Calculated properties

formula & space group & method & mean atomic volume [Å^3/atom] \\
\hline
Ga$_{2}$Ge$_{7}$ & Pmma, #51 & PBEsol & 22 \\